Relaxed structures from a DFT study of Cr on Ge's site at the Lomer edge dislocation in Ge (Fd-3m)

They can include metastable forms and reference structures, such as a clean host or a free molecule. Learned potentials proposed many of the starting structures, and made any amorphous part.

The defect in the dipole's cell (CrGe559, net moment 4 μB), relaxed in r2SCAN:
560
Lattice="19.962 -20.1924 -2.0262 19.9653 20.1924 1.9898 0 0 16.0607" pbc="T T T"
Ge 20.051 -18.034 -0.019
Ge 18.169 -16.552 -0.02
Ge 22.154 -16.587 -0.022
Ge 20.495 -12.266 -0.021
Ge 24.506 -12.259 -0.025
Ge 16.59 -12.213 -0.017
Ge 12.658 -12.091 -0.014
Ge 10.645 -10.767 -0.01
Ge 14.664 -10.768 -0.015
Ge 18.563 -10.791 -0.018
Ge 22.503 -10.81 -0.023
Ge 26.573 -10.83 -0.024
Ge 8.645 -6.776 -0.008
Ge 12.639 -6.775 -0.013
Ge 16.518 -6.608 -0.017
Ge 20.399 -6.482 -0.023
Ge 24.448 -6.416 -0.016
Ge 28.583 -6.257 -0.011
Ge 32.689 -6.323 -0.044
Ge 10.642 -5.478 -0.009
Ge 6.781 -5.268 -0.007
Ge 14.507 -5.267 -0.012
Ge 18.355 -5.052 -0.019
Ge 22.338 -5.018 -0.019
Ge 34.841 -4.961 -0.032
Ge 26.411 -4.89 0.021
Ge 30.683 -4.769 0.018
Ge 9.393 -1.312 -0.01
Ge 11.885 -1.313 -0.009
Ge 5.638 -0.821 -0.005
Ge 15.637 -0.819 -0.017
Ge 1.611 -0.744 -0.003
Ge 19.665 -0.739 -0.02
Ge 23.697 -0.67 -0.02
Ge 37.502 -0.692 -0.036
Ge 33.4 -0.569 -0.019
Ge 27.698 -0.557 0.055
Ge 19.688 -19.442 1.989
Ge 22.339 -15.152 1.986
Ge 18.359 -15.132 1.987
Ge 20.396 -13.695 1.986
Ge 24.427 -13.729 1.982
Ge 16.517 -13.586 1.99
Ge 10.643 -9.43 1.996
Ge 14.663 -9.427 1.992
Ge 18.565 -9.395 1.989
Ge 22.508 -9.354 1.983
Ge 26.58 -9.321 1.981
Ge 30.613 -9.319 1.979
Ge 8.63 -8.107 2
Ge 12.659 -8.106 1.996
Ge 16.59 -7.98 1.992
Ge 20.492 -7.911 1.985
Ge 24.508 -7.898 1.982
Ge 28.592 -7.799 1.98
Ge 10.641 -4.176 1.998
Ge 6.87 -3.906 2
Ge 14.411 -3.906 1.995
Ge 18.155 -3.635 1.987
Ge 22.13 -3.578 1.983
Ge 35.026 -3.501 1.976
Ge 26.292 -3.313 1.98
Ge 30.749 -3.192 1.983
Ge 8.87 -2.601 1.998
Ge 12.412 -2.601 1.999
Ge 5.197 -2.219 2.003
Ge 16.085 -2.216 1.992
Ge 20.029 -2.146 1.989
Ge 24.04 -2.094 1.984
Ge 37.189 -2.116 1.971
Cr 28.421 -1.981 1.977
Ge 33.063 -2.024 1.975
Ge 8.273 1.975 2.001
Ge 13.005 1.974 1.994
Ge 4.108 2.116 2.004
Ge 17.171 2.116 1.99
Ge 21.189 2.163 1.986
Ge 25.128 2.231 1.982
Ge 36.063 2.216 1.972
Ge 28.831 2.603 1.976
Ge 32.37 2.582 1.978
Ge 10.638 3.247 1.997
Ge 6.303 3.502 2
Ge 14.976 3.499 1.995
Ge 19.089 3.604 1.991
Ge 23.07 3.651 1.988
Ge 26.826 3.902 1.981
Ge 34.374 3.891 1.976
Ge 30.609 4.17 1.978
Ge 8.622 7.84 1.999
Ge 12.669 7.835 1.996
Ge 16.75 7.921 1.993
Ge 20.759 7.922 1.989
Ge 24.661 7.979 1.983
Ge 28.594 8.102 1.98
Ge 10.647 9.349 1.999
Ge 14.686 9.346 1.994
Ge 18.751 9.372 1.992
Ge 22.69 9.398 1.986
Ge 26.59 9.423 1.984
Ge 24.737 13.581 1.984
Ge 16.843 13.737 1.989
Ge 20.867 13.699 1.988
Ge 22.903 15.134 1.987
Ge 18.931 15.159 1.99
Ge 26.411 -4.89 3.939
Ge 30.685 -4.772 3.943
Ge 27.701 -0.56 3.902
Ge 20.051 -18.034 3.996
Ge 18.171 -16.55 3.995
Ge 22.155 -16.586 3.993
Ge 20.495 -12.266 3.993
Ge 24.507 -12.26 3.99
Ge 16.59 -12.213 3.997
Ge 12.658 -12.091 4.001
Ge 10.646 -10.767 4.005
Ge 14.665 -10.768 4
Ge 18.563 -10.792 3.996
Ge 22.503 -10.81 3.989
Ge 26.573 -10.83 3.986
Ge 8.645 -6.776 4.008
Ge 12.64 -6.775 4.003
Ge 16.518 -6.609 4
Ge 20.399 -6.482 3.992
Ge 24.448 -6.416 3.978
Ge 28.583 -6.257 3.971
Ge 32.69 -6.325 4
Ge 10.643 -5.478 4.006
Ge 6.782 -5.268 4.008
Ge 14.507 -5.267 4.003
Ge 18.355 -5.053 3.995
Ge 22.338 -5.017 3.987
Ge 34.841 -4.961 3.982
Ge 9.393 -1.312 4.005
Ge 11.885 -1.313 4.006
Ge 5.638 -0.82 4.011
Ge 15.638 -0.819 3.999
Ge 1.611 -0.744 4.013
Ge 19.666 -0.739 3.995
Ge 23.697 -0.671 3.986
Ge 37.502 -0.692 3.978
Ge 33.401 -0.57 3.969
Ge 7.864 0.558 4.009
Ge 13.413 0.558 4.003
Ge 3.764 0.697 4.012
Ge 17.515 0.698 3.999
Ge 21.551 0.757 3.997
Ge 35.618 0.817 3.979
Ge 25.566 0.858 4.009
Ge 29.32 1.27 3.966
Ge 31.83 1.276 3.973
Ge 10.642 4.784 4.005
Ge 6.437 4.966 4.008
Ge 14.847 4.961 4.002
Ge 18.91 5.037 3.998
Ge 22.885 5.064 3.995
Ge 26.741 5.265 3.986
Ge 34.471 5.259 3.98
Ge 30.609 5.473 3.983
Ge 8.592 6.32 4.006
Ge 12.692 6.316 4.004
Ge 16.822 6.455 4.002
Ge 20.851 6.496 3.998
Ge 24.732 6.609 3.993
Ge 28.612 6.77 3.988
Ge 32.609 6.77 3.984
Ge 14.69 10.848 4.002
Ge 18.756 10.823 4
Ge 22.692 10.792 3.993
Ge 26.589 10.764 3.991
Ge 24.665 12.21 3.992
Ge 16.758 12.275 4.001
Ge 20.766 12.273 3.996
Ge 12.687 12.369 4.004
Ge 19.133 16.593 3.998
Ge 23.095 16.552 3.995
Ge 21.224 18.039 3.995
Ge 28.226 -1.937 5.946
Ge 19.685 -19.441 6.004
Ge 22.339 -15.151 6.001
Ge 18.359 -15.132 6.002
Ge 20.396 -13.695 6
Ge 24.427 -13.728 5.997
Ge 16.517 -13.587 6.004
Ge 10.643 -9.431 6.012
Ge 14.662 -9.429 6.008
Ge 18.564 -9.397 6.004
Ge 22.509 -9.352 5.994
Ge 26.581 -9.32 5.99
Ge 30.611 -9.319 5.991
Ge 8.631 -8.107 6.016
Ge 12.659 -8.107 6.011
Ge 16.59 -7.981 6.008
Ge 20.492 -7.911 6
Ge 24.51 -7.894 5.987
Ge 28.591 -7.793 5.977
Ge 10.64 -4.175 6.013
Ge 6.867 -3.906 6.015
Ge 14.414 -3.905 6.01
Ge 18.164 -3.635 6.002
Ge 22.153 -3.586 5.995
Ge 26.273 -3.481 5.984
Ge 34.956 -3.493 5.988
Ge 30.612 -3.241 5.963
Ge 8.868 -2.6 6.013
Ge 12.413 -2.601 6.014
Ge 5.191 -2.218 6.018
Ge 16.09 -2.216 6.007
Ge 20.044 -2.148 6.002
Ge 24.07 -2.096 5.99
Ge 37.152 -2.109 5.986
Ge 32.979 -1.973 5.985
Ge 8.273 1.975 6.016
Ge 13.006 1.974 6.01
Ge 4.108 2.116 6.02
Ge 17.172 2.115 6.007
Ge 21.19 2.162 6.003
Ge 25.127 2.24 6.008
Ge 36.064 2.217 5.984
Ge 28.83 2.586 5.979
Ge 32.375 2.579 5.975
Ge 10.639 3.247 6.013
Ge 6.303 3.502 6.016
Ge 14.977 3.499 6.011
Ge 19.089 3.604 6.008
Ge 23.066 3.656 6.01
Ge 26.833 3.901 5.993
Ge 34.377 3.893 5.985
Ge 30.606 4.16 5.982
Ge 8.622 7.841 6.013
Ge 12.669 7.835 6.012
Ge 16.751 7.921 6.01
Ge 20.759 7.922 6.005
Ge 24.662 7.98 5.999
Ge 28.595 8.101 5.994
Ge 10.647 9.349 6.011
Ge 14.686 9.346 6.011
Ge 18.751 9.372 6.008
Ge 22.69 9.399 6.002
Ge 26.591 9.423 6
Ge 24.737 13.581 6
Ge 16.844 13.738 6.012
Ge 20.867 13.699 6.006
Ge 22.904 15.134 6.002
Ge 18.931 15.159 6.005
Ge 20.051 -18.033 8.011
Ge 22.155 -16.585 8.008
Ge 18.172 -16.549 8.011
Ge 20.495 -12.265 8.008
Ge 24.506 -12.259 8.003
Ge 16.589 -12.216 8.013
Ge 12.655 -12.098 8.017
Ge 10.647 -10.769 8.02
Ge 14.662 -10.773 8.016
Ge 18.561 -10.793 8.011
Ge 22.503 -10.809 8.003
Ge 26.573 -10.829 7.999
Ge 8.644 -6.775 8.022
Ge 12.639 -6.775 8.018
Ge 16.518 -6.609 8.014
Ge 20.396 -6.484 8.007
Ge 24.432 -6.438 8.002
Ge 28.561 -6.292 7.998
Ge 32.661 -6.302 7.997
Ge 10.642 -5.477 8.021
Ge 6.779 -5.268 8.023
Ge 14.506 -5.267 8.018
Ge 18.355 -5.053 8.011
Ge 22.337 -5.022 8.004
Ge 34.82 -4.954 7.996
Ge 26.402 -4.939 7.996
Ge 30.61 -4.759 7.988
Ge 9.394 -1.312 8.021
Ge 11.886 -1.313 8.021
Ge 5.636 -0.821 8.026
Ge 15.643 -0.82 8.014
Ge 1.607 -0.745 8.028
Ge 19.678 -0.742 8.01
Ge 23.721 -0.688 8.002
Ge 37.496 -0.691 7.993
Ge 27.828 -0.553 7.99
Ge 33.391 -0.557 7.993
Ge 7.863 0.558 8.024
Ge 13.416 0.557 8.018
Ge 3.761 0.697 8.027
Ge 17.521 0.697 8.014
Ge 21.566 0.753 8.009
Ge 25.599 0.831 8.003
Ge 35.618 0.823 7.995
Ge 29.362 1.313 7.996
Ge 31.855 1.309 7.997
Ge 10.642 4.784 8.021
Ge 6.437 4.966 8.023
Ge 14.848 4.961 8.018
Ge 18.911 5.037 8.015
Ge 22.886 5.066 8.015
Ge 26.746 5.264 8
Ge 34.472 5.258 7.993
Ge 30.608 5.464 7.993
Ge 8.592 6.32 8.021
Ge 12.692 6.315 8.019
Ge 16.822 6.455 8.018
Ge 20.851 6.498 8.016
Ge 24.734 6.608 8.006
Ge 28.616 6.769 8.002
Ge 32.607 6.765 7.996
Ge 14.694 10.842 8.025
Ge 18.756 10.823 8.017
Ge 22.693 10.792 8.01
Ge 26.591 10.763 8.007
Ge 24.666 12.209 8.008
Ge 16.759 12.272 8.018
Ge 20.767 12.272 8.012
Ge 12.69 12.358 8.024
Ge 19.105 16.594 8.013
Ge 23.085 16.552 8.01
Ge 21.209 18.04 8.01
Ge 19.685 -19.441 10.019
Ge 22.339 -15.15 10.016
Ge 18.359 -15.131 10.019
Ge 20.397 -13.693 10.017
Ge 24.428 -13.726 10.013
Ge 16.517 -13.586 10.024
Ge 10.643 -9.431 10.027
Ge 14.661 -9.429 10.021
Ge 18.563 -9.397 10.019
Ge 22.504 -9.359 10.013
Ge 26.574 -9.329 10.011
Ge 30.608 -9.323 10.009
Ge 8.63 -8.107 10.03
Ge 12.658 -8.106 10.026
Ge 16.589 -7.981 10.021
Ge 20.491 -7.912 10.016
Ge 24.503 -7.906 10.012
Ge 28.585 -7.808 10.01
Ge 10.64 -4.175 10.028
Ge 6.866 -3.905 10.03
Ge 14.415 -3.905 10.025
Ge 18.167 -3.636 10.017
Ge 22.154 -3.591 10.013
Ge 26.271 -3.485 10.01
Ge 34.951 -3.493 10.006
Ge 30.613 -3.238 10.009
Ge 8.868 -2.6 10.028
Ge 12.413 -2.601 10.029
Ge 5.19 -2.219 10.034
Ge 16.092 -2.217 10.022
Ge 20.047 -2.149 10.019
Ge 24.071 -2.1 10.015
Ge 37.149 -2.108 10.002
Ge 28.241 -1.962 10.01
Ge 32.979 -1.967 10.006
Ge 8.273 1.975 10.031
Ge 13.007 1.974 10.025
Ge 4.107 2.116 10.035
Ge 17.176 2.114 10.021
Ge 21.199 2.157 10.016
Ge 25.153 2.221 10.012
Ge 36.065 2.22 10.003
Ge 28.836 2.6 10.006
Ge 32.383 2.595 10.008
Ge 10.639 3.247 10.028
Ge 6.303 3.502 10.031
Ge 14.978 3.498 10.025
Ge 19.095 3.601 10.022
Ge 23.08 3.643 10.018
Ge 26.835 3.906 10.011
Ge 34.384 3.902 10.006
Ge 30.611 4.171 10.009
Ge 8.621 7.84 10.028
Ge 12.668 7.835 10.027
Ge 16.751 7.919 10.027
Ge 20.757 7.925 10.02
Ge 24.664 7.978 10.014
Ge 28.598 8.098 10.011
Ge 10.644 9.35 10.025
Ge 14.687 9.343 10.029
Ge 18.75 9.373 10.024
Ge 22.692 9.397 10.017
Ge 26.593 9.421 10.014
Ge 24.733 13.582 10.015
Ge 16.83 13.742 10.023
Ge 20.86 13.701 10.02
Ge 22.898 15.134 10.017
Ge 18.92 15.161 10.02
Ge 20.051 -18.033 12.026
Ge 22.155 -16.586 12.023
Ge 18.17 -16.55 12.026
Ge 20.495 -12.265 12.026
Ge 24.506 -12.259 12.022
Ge 16.59 -12.213 12.03
Ge 12.658 -12.091 12.032
Ge 10.646 -10.768 12.036
Ge 14.665 -10.768 12.03
Ge 18.562 -10.792 12.028
Ge 22.504 -10.809 12.024
Ge 26.573 -10.829 12.023
Ge 8.644 -6.776 12.037
Ge 12.639 -6.775 12.032
Ge 16.517 -6.609 12.028
Ge 20.396 -6.484 12.023
Ge 24.432 -6.439 12.021
Ge 28.561 -6.292 12.022
Ge 32.661 -6.302 12.019
Ge 10.641 -5.478 12.036
Ge 6.779 -5.268 12.038
Ge 14.506 -5.267 12.033
Ge 18.355 -5.054 12.026
Ge 22.337 -5.022 12.025
Ge 34.819 -4.953 12.015
Ge 26.401 -4.94 12.025
Ge 30.61 -4.759 12.03
Ge 9.394 -1.312 12.036
Ge 11.886 -1.313 12.036
Ge 5.636 -0.821 12.041
Ge 15.643 -0.82 12.029
Ge 1.607 -0.745 12.043
Ge 19.678 -0.742 12.026
Ge 23.721 -0.687 12.025
Ge 37.495 -0.691 12.01
Ge 27.828 -0.552 12.03
Ge 33.39 -0.558 12.017
Ge 7.863 0.558 12.039
Ge 13.416 0.557 12.033
Ge 3.761 0.697 12.042
Ge 17.521 0.696 12.029
Ge 21.566 0.753 12.026
Ge 25.599 0.832 12.025
Ge 35.617 0.823 12.011
Ge 29.361 1.314 12.017
Ge 31.855 1.309 12.019
Ge 10.641 4.784 12.035
Ge 6.437 4.966 12.038
Ge 14.847 4.961 12.032
Ge 18.912 5.034 12.028
Ge 22.886 5.065 12.019
Ge 26.746 5.264 12.02
Ge 34.472 5.258 12.018
Ge 30.608 5.463 12.023
Ge 8.591 6.32 12.036
Ge 12.691 6.316 12.034
Ge 16.825 6.45 12.031
Ge 20.851 6.496 12.024
Ge 24.734 6.607 12.022
Ge 28.616 6.768 12.021
Ge 32.607 6.765 12.018
Ge 18.752 10.825 12.03
Ge 22.691 10.793 12.023
Ge 26.589 10.763 12.021
Ge 14.683 10.853 12.033
Ge 24.664 12.209 12.022
Ge 16.752 12.276 12.031
Ge 20.763 12.273 12.026
Ge 12.671 12.377 12.034
Ge 19.102 16.594 12.028
Ge 23.083 16.552 12.025
Ge 21.206 18.039 12.025
Ge 19.688 -19.442 14.033
Ge 22.338 -15.152 14.032
Ge 18.358 -15.132 14.034
Ge 20.396 -13.695 14.032
Ge 24.427 -13.728 14.029
Ge 16.517 -13.586 14.038
Ge 10.643 -9.43 14.042
Ge 14.663 -9.427 14.037
Ge 18.565 -9.396 14.035
Ge 22.51 -9.353 14.032
Ge 26.581 -9.32 14.032
Ge 30.611 -9.319 14.027
Ge 8.63 -8.107 14.045
Ge 12.658 -8.106 14.041
Ge 16.59 -7.98 14.037
Ge 20.492 -7.911 14.032
Ge 24.51 -7.894 14.037
Ge 28.591 -7.793 14.044
Ge 10.64 -4.175 14.043
Ge 6.867 -3.906 14.045
Ge 14.414 -3.906 14.04
Ge 18.164 -3.635 14.032
Ge 22.153 -3.586 14.031
Ge 26.274 -3.48 14.034
Ge 34.956 -3.492 14.024
Ge 8.868 -2.601 14.043
Ge 12.413 -2.601 14.044
Ge 5.191 -2.219 14.049
Ge 16.091 -2.216 14.038
Ge 20.044 -2.148 14.035
Ge 24.07 -2.095 14.039
Ge 37.152 -2.109 14.017
Ge 32.979 -1.972 14.027
Ge 8.273 1.975 14.046
Ge 13.005 1.974 14.04
Ge 4.107 2.116 14.05
Ge 17.172 2.115 14.035
Ge 21.19 2.162 14.031
Ge 25.127 2.241 14.017
Ge 36.064 2.217 14.021
Ge 28.831 2.586 14.034
Ge 32.375 2.579 14.041
Ge 10.638 3.246 14.042
Ge 6.303 3.502 14.046
Ge 14.976 3.498 14.04
Ge 19.09 3.603 14.036
Ge 23.066 3.655 14.026
Ge 26.834 3.901 14.029
Ge 34.376 3.893 14.027
Ge 30.607 4.16 14.036
Ge 8.621 7.84 14.045
Ge 12.668 7.835 14.042
Ge 16.752 7.918 14.035
Ge 20.759 7.92 14.032
Ge 24.662 7.979 14.028
Ge 28.595 8.101 14.027
Ge 10.644 9.35 14.045
Ge 14.686 9.343 14.036
Ge 18.752 9.37 14.035
Ge 22.69 9.398 14.03
Ge 26.591 9.423 14.029
Ge 24.734 13.581 14.029
Ge 16.83 13.742 14.039
Ge 20.86 13.7 14.034
Ge 22.898 15.134 14.032
Ge 18.92 15.16 14.036
Ge 30.611 -3.24 14.056
Ge 28.227 -1.936 14.073
Ge 13.413 0.558 16.047
Ge 17.514 0.698 16.044
Ge 21.55 0.757 16.039
Ge 35.617 0.817 16.026
Ge 25.566 0.86 16.018
Ge 29.319 1.271 16.048
Ge 31.83 1.277 16.043
Ge 14.847 4.961 16.047
Ge 18.909 5.036 16.043
Ge 22.885 5.064 16.038
Ge 26.741 5.265 16.035
Ge 34.471 5.259 16.032
Ge 30.609 5.473 16.034
Ge 12.692 6.315 16.049
Ge 16.821 6.455 16.046
Ge 20.851 6.496 16.042
Ge 24.732 6.609 16.036
Ge 28.612 6.77 16.035
Ge 32.609 6.77 16.03
Ge 14.694 10.842 16.041
Ge 18.757 10.821 16.043
Ge 22.693 10.791 16.038
Ge 26.59 10.763 16.036
Ge 24.665 12.209 16.037
Ge 16.759 12.271 16.044
Ge 20.766 12.272 16.041
Ge 12.689 12.359 16.045
Ge 19.106 16.594 16.044
Ge 23.085 16.552 16.04
Ge 21.209 18.039 16.04
Ge 7.864 0.558 16.054
Ge 3.763 0.697 16.057
Ge 10.641 4.783 16.05
Ge 6.437 4.966 16.054
Ge 8.592 6.319 16.052
